DFT results

I-42d AgAlSe2(101) on F-43m InP(110) by r2SCAN+rVV10 with HSE06 band edges -> VBM of AgAlSe2 relative to InP -0.66 eV, CBM of AgAlSe2 relative to InP 0.27 eV
SrSn0.75Ti0.25O3/PbHf0.5Ti0.5O3 on SrSn0.75Ti0.25O3(001) by a dielectric-dependent hybrid + spin-orbit coupling (remark: this method failed a lab check: barrier for electrons) -> CBM of PbHf0.5Ti0.5O3 relative to SrSn0.75Ti0.25O3 -0.684 eV
In4Sn3O12(001)/Y6WO12(10-11) stack by r2SCAN+rVV10 -> separation work 3.40 J/m2, smallest cross-interface atomic separation 2.05 angstrom, interfacial dipole energy 2.53 eV
S in place of Ge at the interface of GaAs on Ge(110), 1.46×10¹⁴ per cm² by DFT-HSE06 (remark: another sort of site lies lower) -> relative energy E_rel on an interior Ge lattice site (main interface site taken as zero) 0.50 eV, energy on the substitutional site in the first atomic layer of Ge relative to the main interface site 0.00 eV
Mg(0001)/Ta2O5(100) by r2SCAN+rVV10 (remark: this method failed its lab check) -> ideal work of separation (W_sep) 0.92 J/m2, W_adh (upper limit 2 × metal surface energy) 0.92 J/m2, Young's contact angle 67 °
PaAs2(001)/NiO(100) stack by r2SCAN+rVV10 with HSE06 band edges (remark: this method failed a lab check: a barrier's change between two metals on one substrate) -> electron barrier height 2.25 eV, hole barrier height 2.38 eV
Ge(110) deposited on InGaP2(100) [zincblende (110)] by DFT-HSE06 (remark: not checked against measurements) -> VBM of Ge relative to InGaP2 0.92 eV, CBM of Ge relative to InGaP2 -0.16 eV
Pnma CoB(110) on Fd-3m MgAl2O4(110) by r2SCAN+rVV10 with HSE06 band edges (remark: this method failed a lab check: a barrier's change between two metals on one substrate) -> electron barrier height 3.49 eV, hole barrier height 3.78 eV